Computed values

compound & symmetry & functional & remark & result \\
\hline
ScZn₂LiSe₄ & I-42m & HISS & doubtful & hole mass (harmonic mean over directions) 1.056 m_e \\
BiFeB2O6 & R-3 & r2SCAN+rVV10 & not the ground state & hole mass (harmonic mean over directions) 1.189 m_e; largest spin moment on one atom 4.116 μB \\
Zn₂MgSSe₂ & Cm & MGGAC & - & hole mass (harmonic mean over directions) 0.515 m_e \\
Bi₃SbO₂Te₄ & Cm & DFT (PBEsol) & - & hole mass (harmonic mean over directions) 0.336 m_e; shear modulus (Hill average) 14.28 GPa; Young's modulus (Hill average) 37.75 GPa; Poisson's ratio (Hill average) 0.321; longitudinal speed of sound in a polycrystal 2.662 km/s \\
CdLi₂GeSe₂Te₂ & Fmm2 & DFT-LDA & doubtful & hole mass (harmonic mean over directions) 0.717 m_e \\
NbNi₂PO₇ & Cm & r2SCAN meta-GGA & not the ground state; doubtful & hole mass (harmonic mean over directions) 6.575 m_e \\
In₃Sc₄N₇ & R3m & r2SCAN meta-GGA & - & hole mass (harmonic mean over directions) 0.432 m_e \\
SnSrF₆ & R-3 & r2SCAN meta-GGA & doubtful & hole mass (harmonic mean over directions) 7.872 m_e \\
Zn₃Pb₃Te₄Se₂ & P1 & rVV10 & - & hole mass (harmonic mean over directions) 0.326 m_e; shear modulus (Hill average) 10.18 GPa; Young's modulus (Hill average) 26.75 GPa; highest zone-centre vibration of the computed cell 225.2 cm⁻¹; energy of mixing from PbZnSe2 and PbZnTe2 in the R3m structure 4.306 meV/atom; Poisson's ratio (Hill average) 0.314 \\
GaNaFr₂Cl₆ & Fm-3m & N12 & doubtful & hole mass (harmonic mean over directions) 2.075 m_e \\
Al₃InAsSb₃ & Cm & DFT (PBEsol) & - & hole mass (harmonic mean over directions) 0.133 m_e; shear modulus (Hill average) 28.24 GPa; Young's modulus (Hill average) 72.12 GPa; Poisson's ratio (Hill average) 0.277; Vickers hardness (empirical estimate) 4.264 GPa \\
Ge₄MgSSe₄ & R3m & r2SCAN meta-GGA & - & hole mass (harmonic mean over directions) 0.453 m_e; elastic constant C11 70.33 GPa; elastic constant C12 56.53 GPa; elastic constant C13 13.07 GPa; elastic constant C33 23.61 GPa \\
RuLiAs₂O₆ & R3 & HISS & not the ground state; doubtful & hole mass (harmonic mean over directions) 5.916 m_e; largest spin moment on one atom 1.833 μB \\
VNO & P21/c & DFT (PBEsol) & - & hole mass (harmonic mean over directions) 0.740 m_e; shear modulus (Hill average) 118.0 GPa; Young's modulus (Hill average) 306.9 GPa; Poisson's ratio (Hill average) 0.300; longitudinal speed of sound in a polycrystal 9.000 km/s \\
InBaBO₃F₂ & P6₃/m & r2SCAN-L & doubtful & hole mass (harmonic mean over directions) 3.082 m_e \\
Cs₂O₈IBr & I-4m2 & r2SCAN+D3(BJ) & doubtful & hole mass (harmonic mean over directions) 4.721 m_e \\
GaAlNa₂S₄ & I-4 & r2SCAN meta-GGA & - & hole mass (harmonic mean over directions) 0.755 m_e \\
RhNaRb₂I₅Br & Cm & DFT-LDA & - & hole mass (harmonic mean over directions) 0.918 m_e; highest zone-centre vibration of the computed cell 235.3 cm⁻¹; energy of mixing from Rb2NaRhBr6 and Rb2NaRhI6 in the P-3m1 structure 1.428 meV/atom \\
HIrS₂ & R3m & TASK & - & hole mass (harmonic mean over directions) 0.886 m_e \\
elpasolite AlNaRb₂F₆ & Fm-3m & mBJ & doubtful & hole mass (harmonic mean over directions) 6.668 m_e \\
MoCa₂SeO₈ & I-4 & DFT (PBEsol) & doubtful & hole mass (harmonic mean over directions) 3.543 m_e \\
Na2In2TeSe3 & C2 & PBEsol+D3(BJ) & - & hole mass (harmonic mean over directions) 0.460 m_e \\
AlRbC₂O₆ & R-3 & mBJ & doubtful & hole mass (harmonic mean over directions) 6.789 m_e \\
Na4AgI5 & Immm & r2SCAN meta-GGA & - & hole mass (harmonic mean over directions) 1.290 m_e \\